Computed values

- diffusion of molybdenum along the Σ3 (111)[1-10] symmetrical tilt grain boundary in face-centered cubic iridium: DFT (r2SCAN) (remark: this method missed its lab check) migration energy of the substitutional molybdenum–iridium vacancy complex along [1-10] 2.68 eV, migration energy of the substitutional molybdenum–iridium vacancy complex along [11-2] 2.68 eV